Computed values

| compound | symmetry | method | E_form [eV per atom] |
|---|---|---|---|
| CaMnZnP2 | P3m1 | DFT-r2SCAN | -0.91 |